## orthorhombic tridymite (SiO2) in C2221, (110) surface, 8.8 Å film
SevenNet-0+D3(BJ) (machine-learned potential) results
surface formation energy: 1.55 J/m2
observed: SiO2 (phase not stated): mean surface energy = 0.287 J/m² (surface free energy in vacuo)